First-principles data

[r2SCAN+rVV10] Tl2Hf3Se4Br6 in R-3: ΔHf = -1.4 eV per atom
[r2SCAN] As4Au2K in I4/mmm, #139: ΔHf = -0.1 eV per atom
[r2SCAN+U] FeO4SrY in Pmma, #51: ΔHf = -2.9 eV per atom
[r2SCAN+rVV10] Pb3S2Ta in P-6m2, #187: ΔHf = -0.6 eV per atom